Simulation summary

BaMnV2O8 in P-3 by r2SCAN+U => effective density of valence states at 300 K 9.8e+20 per cm³, distance to the next valence band of its spin 0.01 eV, distance to the valence top of the other spin 0.02 eV
triclinic C16H20CoO10 in P-1, No. 2 by r2SCAN+rVV10 => effective density of valence states at 300 K 6.3e+20 per cm³, distance to the next valence band of its spin 0.01 eV, distance to the valence top of the other spin 0.40 eV
monoclinic Sr2PbMnO6 in P2_1/c, No. 14 by r2SCAN+U => effective density of valence states at 300 K 5.1e+20 per cm³, distance to the next valence band of its spin 0.00 eV, distance to the valence top of the other spin 0.03 eV
monoclinic RbGd(SO4)2 in P2/c, No. 13 by DFT (r2SCAN) => effective density of valence states at 300 K 1.1e+21 per cm³, distance to the next valence band of its spin 0.00 eV, distance to the valence top of the other spin 0.03 eV
Cs2Ce3Br8 in P-1 by r2SCAN+U => effective density of valence states at 300 K 2.1e+20 per cm³, distance to the next valence band of its spin 0.24 eV
rhombohedral Rb2KEuCl6 in R-3m, No. 166 by r2SCAN+rVV10 => effective density of valence states at 300 K 2.1e+20 per cm³, distance to the next valence band of its spin 0.00 eV, distance to the valence top of the other spin 0.30 eV
SrCuPuSe3 in Cmcm by r2SCAN+rVV10 => effective density of valence states at 300 K 1.7e+19 per cm³, distance to the next valence band of its spin 0.27 eV, distance to the valence top of the other spin 0.93 eV
cubic Gd3Fe5O12 in Ia-3d, No. 230 by r2SCAN+U => effective density of valence states at 300 K 1.3e+20 per cm³, distance to the next valence band of its spin 0.00 eV, distance to the valence top of the other spin 0.03 eV
monoclinic MnNpBr5 in C2/c, No. 15 by r2SCAN+U+rVV10 => effective density of valence states at 300 K 1.1e+20 per cm³, distance to the next valence band of its spin 0.10 eV, distance to the valence top of the other spin 1.95 eV
orthorhombic Ba5PuN4F2 in Amm2, No. 38 by DFT (r2SCAN) => effective density of valence states at 300 K 2e+20 per cm³, distance to the next valence band of its spin 0.00 eV, distance to the valence top of the other spin 0.33 eV
monoclinic NbVO4 in C2, No. 5 by r2SCAN+U => effective density of valence states at 300 K 2.3e+19 per cm³, distance to the next valence band of its spin 0.56 eV, distance to the valence top of the other spin 2.46 eV
rhombohedral Y2MgVO6 in R-3, No. 148 by r2SCAN+U => effective density of valence states at 300 K 1e+21 per cm³, distance to the next valence band of its spin 1.71 eV, distance to the valence top of the other spin 1.44 eV